DFT results

Formula & Space group & System & Functional & Result & experiment \\
\hline
Cd$_3$MgS$_2$Se$_2$ & R3m & - & HSEsol & effective mass of electrons 0.22 m0 & - \\
GePd$_2$S$_6$Si & Cm & - & optB88-vdW & atomic volume 21.4 A^3/atom & - \\
monoclinic Ag$_{2}$RbKCs$_{2}$Sb$_{2}$ & #6 & - & PET-OMAD-S (machine-learned potential) & G$_{VRH}$ 8.62 GPa; Young's modulus (Voigt–Reuss–Hill average) 21.76 GPa; highest Gamma-point phonon wavenumber of the calculated cell 189.2 cm^-1; mixing enthalpy with respect to Ama2 CsRbAgSb and Ama2 CsKAgSb 0.256 meV atom⁻¹; Poisson's ratio (Hill) 0.262; longitudinal wave velocity of the polycrystalline aggregate 2.390 km s⁻¹ & - \\
rock salt BaO & - & +0.5% isotropic strain within the (110) plane & DD-r2SCANH & theoretical minimum direct band gap 4.177 eV & unstrained BaO (NaCl type, Fm-3m): smallest direct gap = 3.98 eV (single crystal, 2 K, direct gap at X point) \\